Simulation summary

- bare alpha-Al2O3 (0001), surface Al atom (bonded to 6 O; 0.7 Å below the adsorbate-free surface's top heavy atom) beside reacted SiCl4 (split into Cl3Si (on Al and O) and Cl (on Al)), at a coverage of 0.73/nm²: r²SCAN on r²SCAN+rVV10 geometries (remark: other products may be lower) atoms-in-molecules (AIM) charge on Al in the ground state 2.49 e, final-state partial charge on Al from Bader analysis, including the charge of the core hole 2.93 e
- clean wurtzite ZnO(10-10) surface, reaction ZnCl2* + N2H4(g) → ZnCl2(N2H4)* at a top Zn atom (originally bonded to 3 O), surface area of 1.34 nm² per cell: ωB97M-V//r²SCAN+rVV10 (remark: not checked against measurements; a state may be metastable) energy of reaction for ligand uptake -1.75 eV